DFT results

orthorhombic Ba₂CdAs₂ in Ibam, orthorhombic
functional: DFT (r2SCAN)
bulk elastic modulus: 41 GPa